Simulation summary

formula; symmetry; theory; result
SnP2O6F2; P-3; r2SCAN+rVV10; hole mass (in the ab plane) 3.4 m_e
MgSnF4; C2; r2SCAN+rVV10; "hole mass (along b) 0.69 m_e; hole mass (at 5° from c) 2.3 m_e; hole mass (at 5° from the normal to the bc plane) 26 m_e"
Tl10Hg3Cl16; I4/m; r2SCAN+rVV10; "hole mass (in the ab plane) 2.1 m_e; hole mass (along c) 7.9 m_e"
Na3DyBi2S6; C2/m; DFT-r2SCAN; "hole mass (at 2° from a) 0.37 m_e; hole mass (along b) 0.81 m_e; hole mass (at 2° from the normal to the ab plane) 2.1 m_e"
CaSn3Br8; R-3m; r2SCAN+rVV10; "hole mass (in the ab plane) 1.1 m_e; hole mass (along c) 1.6 m_e"
AgPdGaF6; P42nm; DFT-r2SCAN; hole mass (in the ab plane) 4.5 m_e
TlIrIO6; P312; DFT-r2SCAN; hole mass (in the ab plane) 2.4 m_e
Cs2MnVS4; Fddd; r2SCAN+rVV10; "hole mass (along a) 1.3 m_e; hole mass (along b) 44 m_e"
HfV2MoO6; R3; r2SCAN+U; hole mass (in the ab plane) 18 m_e
CuAsTe2; Pnma; r2SCAN+rVV10; "hole mass (along b) 0.34 m_e; hole mass (along c) 0.74 m_e; hole mass (along a) 1.9 m_e"
PbIn2ThTe4; P2/m; r2SCAN+rVV10; "hole mass (along b) 0.24 m_e; hole mass (at 3° from the normal to the ab plane) 0.26 m_e; hole mass (at 3° from a) 0.64 m_e"
Cs3TbEr2S6; C2/m; r2SCAN+rVV10; "hole mass (along a) 0.69 m_e; hole mass (along b) 0.69 m_e; hole mass (normal to the ab plane) 4.9 m_e"
Hg4NiF10; C2/m; r2SCAN+U; "hole mass (along b) 4.9 m_e; hole mass (along a) 7.7 m_e"
C9H12N6O5; P-1; r2SCAN+rVV10; hole mass (at 19° from a) 28 m_e
KFeVS3; P21/m; DFT-r2SCAN; "hole mass (along b) 0.98 m_e; hole mass (along a) 2.7 m_e"
LaBiO2Br2; P4mm; r2SCAN+rVV10; "hole mass (in the ab plane) 1.4 m_e; hole mass (along c) 3.5 m_e"